DFT results

Within HSE06-D3//r2SCAN+rVV10, Ta(NMe2)5 adsorbed on α-cristobalite SiO2(101) with 4.9 single silanols per nm² (associative (non-dissociative) adsorption at 0.61 nm⁻²) (remark: the same calculation in r2SCAN+rVV10 missed its lab check; at best metastable, as a reacted form is lower in r2SCAN+rVV10) is found to have an adsorption energy (negative if bound) of -0.96 eV.
SiH2Cl2 on bare beta-Ga2O3(010) (associative (non-dissociative) adsorption at 0.73 nm⁻²) was studied in rev-vdW-DF2//r2SCAN+rVV10 (remark: not checked against measurements; the surface is metastable, as it has a lower form; at best metastable, as a reacted form is lower in r2SCAN+rVV10), where its adsorption energy (negative if bound) equals -1.80 eV.
Rh(CO)2(acac) adsorbed on the (111) facet of Rh (acac: acetylacetonate) was studied in r2SCAN+rVV10//rev-vdW-DF2 (remark: the same calculation in rev-vdW-DF2 missed its lab check; the slab's lower magnetic state isn't used), where its adsorption energy (negative if bound) equals -3.95 eV and its formation energy (against Rh(s), CH4(g), H2O(g) and H2(g)) equals 7.03 eV.
Within RPBE-D3//r2SCAN+rVV10, GaEt3 adsorbed on bare wurtzite ZnO(10-10) (coverage 0.75 per nm², intact) (remark: not checked against measurements) is found to have an adsorption energy (negative if bound) of -1.99 eV.
Within r2SCAN+rVV10//rev-vdW-DF2, Ru(chd)(CO)3 adsorbed on Al-terminated RuAl(100) (chd: 1,3-cyclohexadiene) (remark: the same calculation in rev-vdW-DF2 missed its lab check; an adsorbed state has a lower form, perhaps behind a barrier) is found to have an adsorption energy (negative if bound) of -1.18 eV and a formation energy (against Ru(s), CH4(g), H2O(g) and H2(g)) of 12.41 eV.
atomic F adsorbed on Mo(321) precovered with 23.4 B per nm² (1.11 nm² cell) was studied in optB88-vdW//rev-vdW-DF2 (remark: the same calculation in rev-vdW-DF2 missed its lab check on clean surfaces; the surface itself rearranges; the layer rearranges into a lower form than its reference), where its adsorption energy (negative if bound) equals -5.06 eV and its change in adsorption energy from the clean surface (positive if weaker) equals 0.73 eV.
Mo(CO)6 adsorbed on bare rutile TiO2(110) (coverage 0.87 per nm², intact) was studied in rev-vdW-DF2//r2SCAN+rVV10 (remark: not checked against measurements; depends on the slab's thickness), where its adsorption energy (negative if bound) equals -0.65 eV.
N2 adsorbed on clean Ge(100)-(2×2), primitive cell, buckled dimers (associative (non-dissociative) adsorption at 0.78 nm⁻²) was studied in RPBE-D3//r2SCAN+rVV10 (remark: the same calculation in r2SCAN+rVV10 missed its lab check), where its adsorption energy (negative if bound) equals -0.12 eV.
TiCl3* on Si-terminated TiSi(210) (cell axes b < c < a) was studied in rev-vdW-DF2 (remark: this method missed its lab check), where its adsorption energy (negative if bound) equals -3.21 eV and its formation energy (against Ti(s), HCl(g) and H2(g)) equals -5.89 eV.
Si-terminated hexagonal MoSi2(10-11) with adsorbed CH3C(CH2)CH3 was studied in optB88-vdW//rev-vdW-DF2 (remark: the same calculation in rev-vdW-DF2 missed its lab check), where its adsorption energy (negative if bound) equals -1.31 eV and its formation energy (against CH4(g) and H2(g)) equals 1.96 eV.
Within rev-vdW-DF2//r2SCAN+rVV10, Si(100)-(2×1) with one H on each dimer atom and adsorbed InCl3 (associative (non-dissociative) adsorption at 0.85 nm⁻²) (remark: not checked against measurements; counts from the monomer, though the vapour can be largely dimers; at best metastable, as a reacted form is lower in r2SCAN+rVV10) is found to have an adsorption energy (negative if bound) of -0.65 eV.
Within vdW-DF2, adsorbed MoOCl4 on the NH-terminated TiN(111) surface, with NH groups occupying all of the next N positions (associative (non-dissociative) adsorption at 1.08 nm⁻²) (remark: not checked against measurements; an idealized termination) is found to have an adsorption energy (negative if bound) of -2.50 eV.
Within HSE06-D3//r2SCAN+rVV10, EtOH adsorbed on bare GaAs(110) (associative (non-dissociative) adsorption at 0.74 nm⁻²) (remark: the same calculation in r2SCAN+rVV10 missed its lab check) is found to have an adsorption energy (negative if bound) of -1.08 eV.
Within r2SCAN+rVV10, 1,3-dimethylimidazol-2-ylidene adsorbed on amorphous Si2N2O with 1.7 NH2, 3.4 OH and 3.4 NH per nm² (associative (non-dissociative) adsorption at 0.85 nm⁻²) (remark: not checked against measurements; one small patch, and a learned potential made the glass; the surface is metastable, as it has a lower form) is found to have an adsorption energy (negative if bound) of -1.08 eV.
SiMe2Cl2 adsorbed on fluorinated α-Al2O3(0001), with 15.3 bridging F per nm² (associative (non-dissociative) adsorption at 0.73 nm⁻²) was studied in ωB97M-V//r2SCAN+rVV10 (remark: not checked against measurements), where its adsorption energy (negative if bound) equals -0.36 eV.
Co(CO)3(NO)/β-Si3N4(0001) with 6.0 NH2 and 6.0 NH per nm² (associative (non-dissociative) adsorption at 0.67 nm⁻²) was studied in ωB97M-V//r2SCAN+rVV10 (remark: not checked against measurements), where its adsorption energy (negative if bound) equals -0.43 eV.
Cu(acac)2 adsorbed on Al-terminated θ-CuAl2(001) precovered with 3.8 CH3 per nm² (1.83 nm² cell, acac: acetylacetonate) was studied in rev-vdW-DF2 (remark: this method missed its lab check on clean surfaces; the surface itself rearranges; it may split as it lands; the search may have missed a lower arrangement of the layer), where its adsorption energy (negative if bound) equals -4.49 eV.
CO2(ads) on Ru(0001) was studied in rev-vdW-DF2 (remark: this method missed its lab check), where its adsorption energy (negative if bound) equals -0.50 eV and its formation energy (against H2O(g), CH4(g) and H2(g)) equals 1.48 eV.
CH3 on the bare NiAl(110) surface (associative (non-dissociative) adsorption at 1.08 nm⁻²) was studied in r2SCAN+rVV10 (remark: this method missed its lab check), where its adsorption energy (negative if bound) equals -1.66 eV.
Within ωB97M-V//r2SCAN+rVV10, AlCl3 adsorbed on GaN(0001) with 3/4 ML Cl (three Cl per four top Ga atoms) (associative (non-dissociative) adsorption at 0.95 nm⁻²) (remark: not checked against measurements; the slab has an unscreened polarization field; counts from the monomer, though the vapour can be largely dimers) is found to have an adsorption energy (negative if bound) of -0.60 eV.
acetylacetone (enol) adsorbed on bare Ir(111) (coverage 0.98 per nm², intact) was studied in rev-vdW-DF2 (remark: the same calculation in r2SCAN+rVV10 missed its lab check), where its adsorption energy (negative if bound) equals -1.28 eV.
Within RPBE//rev-vdW-DF2, CH3OH surface species on a NbSi2(10-12) slab with silicon termination (remark: the same calculation in rev-vdW-DF2 missed its lab check) is found to have an adsorption energy (negative if bound) of -0.07 eV and a formation energy (against CH4(g), H2O(g) and H2(g)) of 1.21 eV.
Within r2SCAN+rVV10, AlMeCl2 adsorbed on hydroxylated monoclinic ZrO2(-111), with 4.5 bridging OH per nm² (associative (non-dissociative) adsorption at 0.75 nm⁻²) (remark: not checked against measurements; counts from the monomer, though the vapour can be largely dimers; a bond of the surface opens) is found to have an adsorption energy (negative if bound) of -3.34 eV.
Within rev-vdW-DF2, HCHO adsorbed on Si-terminated tetragonal WSi2(112) (remark: this method missed its lab check) is found to have an adsorption energy (negative if bound) of -1.87 eV and a formation energy (against CH4(g), H2O(g) and H2(g)) of 0.46 eV.